crystal  space group  method  remark  result
tetragonal TiCuBe2  No. 123  r2SCAN+rVV10  the magnetic order is undecided  largest atomic moment 0.60 μB; magnetisation 0.00 T; size of the spin polarisation at Fermi level 0.0 %; lead of parallel spins over the best other order -1.6 meV per magnetic atom
TlAcSe2  I41/amd  r2SCAN  -  volume 33.7 Å³ per atom